Calculated properties

compound & symmetry & system & functional & remark & formation energy [eV/atom] & expt. \\
\hline
Cd4S2SeTe & P3m1 & - & PBE & doubtful: it includes the strain energy of another functional's geometry & -0.54 & - \\
ordered Ge$_{0.25}$Sn$_{0.75}$O & P4mm & - & r²SCAN+rVV10 & - & -1.34 & - \\
C4AF & Ima2 & - & PBE+U & - & -2.96 & formation enthalpy -5080 kJ/mol for Ca4Al2Fe2O10 (298 K) \\
In2 N1 P1 & P4/mmm & - & PBEsol & - & 0.35 & - \\
ordered Sn$_{0.5}$Ge$_{0.25}$Si$_{0.25}$ & P3m1 & - & PBE+SOC & - & 0.10 & - \\
O4 Ta1 Ti1 & Pmmm & - & PBEsol & doubtful & -2.92 & - \\
ordered Sn$_{0.5}$Si$_{0.5}$O$_2$ & P$\bar{4}$2$_1$m & - & LAK & - & -2.32 & - \\
Cr3 Cu2 O7 & P2$_1$/m & - & PBE+U & - & -1.65 & - \\
Pb1 Se2 Sn1 & - & 2D sheet & SevenNet-l3i5 (machine-learned potential) & - & -0.44 & - \\
Ca1 Ge2 S5 Si1 & Cm & - & MACE-MPA-0 (machine-learned potential) & - & -0.61 & - \\
bismuth scandium oxide & R3c & - & r²SCAN & - & -2.58 & - \\
NbReS2Se2 & P-6m2 & - & rev-vdW-DF2 & - & -0.62 & - \\